First-principles data

Task: estimate the r²SCAN+rVV10 result for the L12 ScRh$_3$ (110) surface.
Answer: surface formation energy 2.59 J/m2

Task: estimate the r²SCAN+rVV10 result for BiGaO3 in R3c.
Answer: density 9.05 g cm⁻³, energy relative to competing phases 27 meV atom⁻¹ and cohesive energy E$_c$ 4.52 eV per atom

Q: What does GGA-PBEsol give for YFe2Si2 in I4/mmm?
A: The bulk modulus is 154 GPa.

Q: What does r2SCAN meta-GGA give for FeCoPt2 in P4/mmm?
A: The formation enthalpy is -0.24 eV per atom.

Task: estimate the r²SCAN+rVV10 result for the KBi$_2$ (111) surface in Fd$\bar{3}$m.
Answer: surface formation energy 0.39 J/m2

Task: estimate the evGW0 from r²SCAN result for KYRuH6 in F-43m.
Answer: evGW0 direct band gap 4.00 eV

Q: What does r²SCAN+U give for Cu$_{16}$CoIn$_7$O$_{32}$ in P1?
A: The density is 6.92 g cm⁻³ and the energy relative to competing phases is 51 meV atom⁻¹.

Task: estimate the r2SCAN meta-GGA result for the CaZn$_7$Te$_8$O$_{32}$ (010) surface in C2.
Answer: surface formation energy 0.66 J/m2

Task: estimate the r2SCAN meta-GGA result for NiMn$_2$S$_4$ in Fd$\bar{3}$m.
Answer: net magnetization 0.86 μB/atom

Task: estimate the optB86b-vdW result for LaBiOSe$_2$ in P4/nmm.
Answer: density 6.93 g cm⁻³ and energy relative to competing phases 7 meV atom⁻¹

Task: estimate the RPA, on RPBE's structures result for the Rh$_3$BSb (001) surface in P$\bar{1}$.
Answer: CO adsorption energy (RPA) -1.35 eV

Task: estimate the HSE06+D3 result for Bi$_3$ScS$_6$ in R$\bar{3}$.
Answer: calculated direct gap E$_g$^dir 2.36 eV, calculated electronic band gap E$_g$ with SOC included 1.81 eV, density 5.72 g cm⁻³ and energy relative to competing phases 82 meV atom⁻¹